Simulation summary

Q: What does DD-r²SCAN give for Ca on Ga's site next to P on N's site in wurtzite GaN in P63mc (net spin 0 μB at charge +3 and 1 μB at charge +2, in a metastable form at charge +3) (remark: it has rearranged away from the named sites; one charge is never the lowest (negative U); the same atoms are lower as another defect; such barriers missed their lab check, and real ones can be far lower)?
A: The classical capture barrier from the configuration-coordinate curves (hole capture at charge +2) is 0.03 eV and the Marcus capture barrier (hole capture at charge +2) is 0.03 eV.

Task: estimate the HISS result for an Y–H defect pair (Y(Hf)–H(i)) in monoclinic hafnium(IV) oxide in P21/c (net spin moment: 1 μB for charge -1, 0 μB for charge -2, metastable defect configuration for charge -1) (remark: one charge is never the lowest (negative U); the pair isn't bound at some charges; the host also self-traps holes; such barriers missed their lab check, and real ones can be far lower).
Answer: classical capture barrier from the configuration-coordinate curves (hole capture at charge -2) 0.65 eV and Marcus capture barrier (hole capture at charge -2) 0.24 eV